| crystal | symmetry | theory | remark | result |
|---|---|---|---|---|
| trigonal KPbAsF<sub>6</sub> | P3, trigonal | r²SCAN+rVV10 shifted to the HSE06 gap | - | refractive index at 589 nm (across c) 1.70; refractive index at 589 nm (along c) 1.65 |
| monoclinic Sr<sub>4</sub>Ge<sub>5</sub>Si<sub>2</sub> | P2/m, monoclinic | r2SCAN | - | absorption of a small sphere in water (400 to 700 nm) 14 μm²/μm³; absorption of a small sphere in water (700 to 1350 nm) 8.9 μm²/μm³ |
| cubic Zr<sub>6</sub>AuGa | Pm-3, cubic | r2SCAN | - | states at the Fermi level 0.93 per eV per atom |
| monoclinic K<sub>2</sub>CeUS<sub>4</sub> | P2/m, monoclinic | r²SCAN+rVV10 | - | states at Fermi level with spin-orbit coupling 0.08 per eV per atom |
| cubic La<sub>7</sub>Sn | Fm-3m, cubic | r2SCAN | - | mean Bader charge (La) 0.27 e; mean Bader charge (Sn) -1.87 e |
| orthorhombic Mg<sub>6</sub>Rh<sub>5</sub>Pd | Cmmm, orthorhombic | r2SCAN | - | nearest neighbours (Mg–Rh) 2.67 Å; nearest neighbours (Mg–Pd) 2.69 Å |
| orthorhombic Mg<sub>2</sub>PaPuO<sub>8</sub> | Cmmm, orthorhombic | r2SCAN | - | net magnetic moment 0.00 μB/atom |
| monoclinic Li<sub>3</sub>SmBi<sub>2</sub>S<sub>6</sub> | C2/m, monoclinic | r²SCAN shifted to the HSE06 gap | 4f levels left out | onset of direct absorption at 1 per μm 3.13 eV; calculated onset above band gap 0.44 eV; onset of direct absorption at 10 per μm 3.33 eV; direct absorption at 589 nm 0.00 per μm; efficiency of an ideal solar cell 0.5 μm thick by direct absorption 3.0 % |
| tetragonal Pd<sub>6</sub>SnTeS | I4mm, tetragonal | r2SCAN | - | electrons per atom (filled shells, Pd 4d) 9.3; band centre from the Fermi level (filled shells, Pd 4d) -3.14 eV; electrons per atom (filled shells, Sn 5s) 1.4; band centre from the Fermi level (filled shells, Sn 5s) -8.14 eV; electrons per atom (filled shells, Sn 5p) 2.5; band centre from the Fermi level (filled shells, Sn 5p) -4.50 eV |
| trigonal RbAgAl<sub>2</sub>Br<sub>8</sub> | P-3, trigonal | r²SCAN+rVV10 | - | energy above hull 0.0 meV/atom; cohesive energy 3.24 eV/atom; density 3.97 g/cm³ |
| orthorhombic Y<sub>2</sub>Pt<sub>3</sub>Si<sub>5</sub> | Ibam, orthorhombic | r2SCAN | - | volume 17.0 Å³/atom |
| orthorhombic Ba<sub>2</sub>Ag<sub>5</sub>Ga<sub>4</sub> | Fmmm, orthorhombic | r2SCAN | - | quadrupole coupling size (Ga) 27.3 MHz; highest NQR line (Ga) 14.0 MHz |